r²SCAN gives intermetallic Ti2MnFe3 [R-3m, No. 166] a Fermi-level DOS projected onto Ti 3d orbitals (per eV per Ti atom) of 0.34, a Fermi-level DOS projected onto Mn 3d orbitals (per eV per Mn atom) of 0.30 and a Fermi-level DOS projected onto Fe 3d orbitals (per eV per Fe atom) of 0.32.

r²SCAN predicts that Y2TaRu3 [Cmmm] has a Fermi-level DOS projected onto Y 4d orbitals (per eV per Y atom) of 0.16, a Fermi-level DOS projected onto Ta 5d orbitals (per eV per Ta atom) of 0.17 and a Fermi-level DOS projected onto Ru 4d orbitals (per eV per Ru atom) of 0.25.

r²SCAN gives PdGaSb [F-43m] a Fermi-level DOS projected onto Pd 4d orbitals (per eV per Pd atom) of 0.21, a Fermi-level DOS projected onto Ga 4s orbitals (per eV per Ga atom) of 0.15, a Fermi-level DOS projected onto Ga 4p orbitals (per eV per Ga atom) of 0.18, a Fermi-level DOS projected onto Sb 5s orbitals (per eV per Sb atom) of 0.065 and a Fermi-level DOS projected onto Sb 5p orbitals (per eV per Sb atom) of 0.32.

r²SCAN gives intermetallic Co3Al4 [R-3m, No. 166] a Fermi-level DOS projected onto Co 3d orbitals (per eV per Co atom) of 0.47 and a Fermi-level DOS projected onto Al 3p orbitals (per eV per Al atom) of 0.14.